Simulation summary

Ti2MoCo6Ni3 [No. 160] was studied in EAM (force field), where its elastic modulus C44 equals 37.05 GPa, its Poisson's ratio (Hill) equals 0.382, its aggregate compressional wave velocity V_P equals 4.911 km/s, its v_t (polycrystal) equals 2.144 km/s and its θ_D from elastic constants equals 311.6 K.

Within MACE-MPA-0 (machine-learned potential), Ca2MgPt4Ge3 [No. 115] is found to have an elastic modulus C44 of 29.44 GPa, a Poisson's ratio (Hill) of 0.387, an aggregate compressional wave velocity V_P of 3.523 km/s, a v_t (polycrystal) of 1.511 km/s and a θ_D from elastic constants of 189.6 K.

Sr2CaSnO [No. 123] was studied in PBEsol, where its elastic modulus C44 equals 49.12 GPa, its Poisson's ratio (Hill) equals 0.189, its aggregate compressional wave velocity V_P equals 4.780 km/s, its v_t (polycrystal) equals 2.959 km/s and its θ_D from elastic constants equals 332.2 K.

Pd5SnP [P4/mmm] was studied in PET-OMAD-S (machine-learned potential), where its elastic modulus C44 equals 50.04 GPa, its Poisson's ratio (Hill) equals 0.361, its aggregate compressional wave velocity V_P equals 4.755 km/s, its v_t (polycrystal) equals 2.219 km/s and its θ_D from elastic constants equals 300.0 K.

Within HSE06, cubic AgTaO3 (fixed KTaO3 cell) is found to have an elastic modulus C44 of 73.19 GPa, a Poisson's ratio (Hill) of 0.288, an aggregate compressional wave velocity V_P of 6.210 km/s, a v_t (polycrystal) of 3.386 km/s and a θ_D from elastic constants of 482.3 K.

Within PET-MAD-S 1.6+D3(BJ) (machine-learned potential), ordered Hf0.5Ti0.5S2 [No. 82] is found to have an elastic modulus C44 of 12.75 GPa, a Poisson's ratio (Hill) of 0.276, an aggregate compressional wave velocity V_P of 2.679 km/s, a v_t (polycrystal) of 1.490 km/s and a θ_D from elastic constants of 166.3 K.

Within PBEsol, Cs2PdNiH6 [No. 164] is found to have an elastic modulus C44 of 4.83 GPa, a Poisson's ratio (Hill) of 0.299, an aggregate compressional wave velocity V_P of 3.075 km/s, a v_t (polycrystal) of 1.646 km/s and a θ_D from elastic constants of 216.0 K.

YGaN2 [No. 156] (fixed InGaN2 cell) was studied in PET-OMAD-S (machine-learned potential), where its elastic modulus C44 equals 4.83 GPa and its Poisson's ratio (Hill) equals 0.450.

Ni4Sn [No. 166] was studied in PET-OMat-S (machine-learned potential), where its elastic modulus C44 equals 67.60 GPa, its Poisson's ratio (Hill) equals 0.377, its aggregate compressional wave velocity V_P equals 4.683 km/s, its v_t (polycrystal) equals 2.078 km/s and its θ_D from elastic constants equals 293.6 K.

Within MACE-MPA-0 (machine-learned potential), Rh2Al2Si [No. 164] is found to have an elastic modulus C44 of 94.49 GPa, a Poisson's ratio (Hill) of 0.318, an aggregate compressional wave velocity V_P of 6.586 km/s, a v_t (polycrystal) of 3.405 km/s and a θ_D from elastic constants of 459.0 K.

Within PBEsol, CoTiF6 [Fm-3m] (on the lattice of MnTiF6) is found to have an elastic modulus C44 of 22.92 GPa, a maximum spin magnetic moment on a single atom of 2.725 Bohr magnetons, a Poisson's ratio (Hill) of 0.296, an aggregate compressional wave velocity V_P of 5.902 km/s, a v_t (polycrystal) of 3.179 km/s and a θ_D from elastic constants of 424.4 K.

CaNi2AlAs [I-4m2] was studied in MACE-MPA-0 (machine-learned potential), where its elastic modulus C44 equals 45.14 GPa, its Poisson's ratio (Hill) equals 0.316, its aggregate compressional wave velocity V_P equals 4.880 km/s, its v_t (polycrystal) equals 2.534 km/s and its θ_D from elastic constants equals 329.8 K.